[r2SCAN+rVV10] Y2Au2Bi (space group #127): formation enthalpy = -0.90 eV atom⁻¹
[OFR2] Sc4Au3In (space group #166), neutral Au vacancy (14-fold site), 32-atom simulation cell, with respect to the elemental phases (remark: doubtful: it includes the strain energy of another functional's geometry): formation energy E_f = 2.25 eV
[PET-OMat-S (machine-learned potential)] SrZnGa (space group #194) (remark: doubtful: it relaxed to a cell whose proportions differ from the given one's by over 8%): volume per atom = 25.1 Å^3/atom
[GGA-PBEsol] Pd3In (space group #221), As substitutional on In, 1 of 8 replaced: energy of substitution = 0.77 eV
[GGA-PBEsol] CrMn2Ni (space group #123), vanadium substitutional on Cr, 1 of 8 replaced (remark: doubtful): density of electronic states g(E) within roughly 0.4 eV on either side of the Fermi level = 0.967 states/eV per atom, net spin magnetization integrated over the cell = 34.4 Bohr magnetons, largest atomic spin magnetic moment = 2.517 Bohr magnetons
[TM] BaTa2O6 (space group #162): computed E_gap = 4.36 eV [measured: BaTa2O6 (orthorhombic): band gap 4.1 eV]
[HSE] V4Ru4Ir5 (space group #87), (100) facet, 9.7 Å thick layer: electron work function = 4.59 eV
[r²SCAN] MgZn5Te6 (space group #156), Au substitutional on Zn (site 2 of 5), 1 of 15 replaced (remark: doubtful): computed maximum gap around the Fermi energy = 1.421 eV
[MACE-MPA-0 (machine-learned potential)] Ta2Se3 (space group P21/m): formation enthalpy = -0.73 eV atom⁻¹
[GGA-PBEsol] HfNb3V2N6 (space group #156), neutral vanadium vacancy (site 1 of 2), 48-atom simulation cell, with respect to the elemental phases: formation energy E_f = 3.34 eV
[PET-OMat-S (machine-learned potential)] Ti2CuAl3 (space group #194), (10-10) facet, 8.9 Å thick layer: surface formation energy = 1.61 J m⁻²
[PBEsol+DMFT] TiFeSi (space group #189), Al substitutional on Si (next to 3 Fe and 6 Ti), 1 of 9 replaced: largest screened d-shell local moment in the paramagnetic phase = 0.757 Bohr magnetons, largest unscreened (instantaneous) d-shell local moment = 1.824 Bohr magnetons
[GGA-PBEsol] VMoSi (space group P-62m): formation enthalpy = -0.46 eV atom⁻¹
[GGA-PBEsol] MgScPd6 (space group #123), neutral Mg antisite on the Sc site, 32-atom simulation cell, with respect to the elemental phases: formation energy E_f = 1.65 eV
[r²SCAN] Ti2CoCu (space group #225): volume per atom = 13.5 Å^3/atom
[GGA-PBEsol] Pd6Sb2P (space group P-62m), (10-10) surface, 6.0 Å film: density of electronic states g(E) within roughly 0.2 eV on either side of the Fermi level = 0.383 states/eV per atom
[HSE06+D3] ZrP2O6F2 (space group #164), two-dimensional (2D) nanosheet, 2 layers thick: energy of cleavage = 0.20 J m⁻²
[r²SCAN] CaMnF6 (space group #12), (100) facet, 11.7 Å thick layer: surface formation energy = 0.34 J m⁻²
[HISS] LiSb3O4Cl2 (space group #38), (110) facet, 3.7 Å thick layer: ionisation energy = 6.49 eV
[r²SCAN] YHfCo4 (space group #216), neutral Co antisite on the Hf site, periodic cell with 24 atoms: density of electronic states g(E) within roughly 0.4 eV on either side of the Fermi level = 0.854 states/eV per atom, spin polarization around the Fermi energy = -45.62 %, largest atomic spin magnetic moment = 1.848 Bohr magnetons
[LDA] WSTe (space group #216), Br substitutional on S, 1 of 16 replaced (remark: doubtful: it includes the strain energy of another functional's geometry): energy of substitution = 0.71 eV
[SOGGA] HfSeTe (space group I-4m2) (remark: doubtful: the k-points may have missed a band edge, or a crossing of bands): computed energy separation between the highest filled and lowest empty states = 0.071 eV
[optPBE-vdW] FePd2Ni5 (space group #139), neutral Pd vacancy, periodic cell with 32 atoms: density of electronic states g(E) within roughly 0.4 eV on either side of the Fermi level = 1.114 states/eV per atom, spin polarization around the Fermi energy = -49.70 %, net spin magnetization integrated over the cell = 25.88 Bohr magnetons, largest atomic spin magnetic moment = 2.855 Bohr magnetons
[GGA-PBEsol] Ag5Sn (space group C2/m), (010) surface, 8.8 Å film: density of electronic states g(E) within roughly 0.2 eV on either side of the Fermi level = 0.259 states/eV per atom
[HISS] Zr7C3N4 (space group Cm): density of electronic states g(E) within roughly 0.4 eV on either side of the Fermi level = 0.175 states/eV per atom
[r²SCAN] Au4In3Sb (space group #139), neutral Au vacancy (next to 4 In and 2 Sb), periodic cell with 32 atoms (remark: doubtful): density of electronic states g(E) within roughly 0.4 eV on either side of the Fermi level = 0.338 states/eV per atom
[PBEsol+D3] NaInSe2 (space group #166) (remark: doubtful: it includes the strain energy of another functional's geometry): formation enthalpy = -0.86 eV atom⁻¹
[r2SCAN+SOC] Zr4Ti2NbBi (space group #38): density of electronic states g(E) within roughly 0.4 eV on either side of the Fermi level = 1.092 states/eV per atom, mixing energy relative to Ti6NbBi and Zr6NbBi in the Amm2 structure = 7.034 meV per atom
[HISS+SOC] Zr6IrSb2 (space group #189), As substitutional on Sb, doped with 25% arsenic: density of electronic states g(E) within roughly 0.4 eV on either side of the Fermi level = 0.502 states/eV per atom
[PET-OMat-S (machine-learned potential)] BaIr2RhGa4 (space group R-3m), Pt substituting for Ir, 1 in 8: energy of substitution = -0.63 eV
[LDA] CsZnInCl6 (space group #149) (remark: doubtful: it includes the strain energy of another functional's geometry): formation enthalpy = -1.51 eV atom⁻¹
[GGA-PBEsol] Ba3SnCl2 (space group #71), (010) facet, 9.9 Å thick layer: surface formation energy = 0.34 J m⁻²